hybrid DFT (HSE06) gives Cu4FeSe4 [I-42m] a computed E_g of 0.00 eV.